Simulation summary

At the PBEsol level, a (100)-oriented tetragonal SiHfO₄ surface in P4/nbm, No. 125 (7.5 Å thick layer) shows an average nearest-neighbor distance of 1.742 Å, a height difference between the highest and lowest nuclei in the film of 6.783 Å and a minimum atomic pair distance r_min of 1.655 Å.
According to PBEsol, a (110)-oriented cubic Ba₂CaMoO₆ surface in Fm3̄m, No. 225 (11.8 Å thick layer) has an average nearest-neighbor distance of 2.111 Å, a height difference between the highest and lowest nuclei in the film of 11.21 Å and a minimum atomic pair distance r_min of 1.774 Å.
At the PBEsol level, a (110)-oriented CsCl-type NiMn surface (4.1 Å thick layer) shows an average nearest-neighbor distance of 2.408 Å, a height difference between the highest and lowest nuclei in the film of 2.169 Å and a minimum atomic pair distance r_min of 2.408 Å.
According to PBE, a (001)-oriented cubic PtSnSe surface in P2₁3, No. 198 (6.4 Å thick layer) has an average nearest-neighbor distance of 2.537 Å, a height difference between the highest and lowest nuclei in the film of 4.490 Å and a minimum atomic pair distance r_min of 2.501 Å.